Calculated properties

With GFN1-xTB (tight binding), we obtain for Si11C (space group Pm) (-0.5% biaxial strain in the (001) plane) a volume of 19.8 Å3/atom. With PBE, we obtain for Pr2RhNi2Ga9 (space group Cmcm) a volume of 17.1 Å3/atom. Calculations on ordered Hf1.5Ti1.5C2 (space group P3m1) with r2SCAN yield a volume of 13.9 Å3/atom. Calculations on ordered Ge0.25Si0.75O2 (space group C2) with r2SCAN yield a volume of 14.3 Å3/atom. Calculations on ordered In0.5Ga0.25Al0.25N (space group P3m1) (at 3 GPa) with PBE yield a volume of 13.3 Å3/atom. With PBE, we obtain for TmCr6Sb6 (space group Cmcm) a volume of 18.5 Å3/atom. Calculations on Pd4Al3Pb (space group R3) with PBE yield a volume of 16.4 Å3/atom. With LDA, we obtain for PbZn2SeTe2 (space group Imm2) a volume of 31.0 Å3/atom.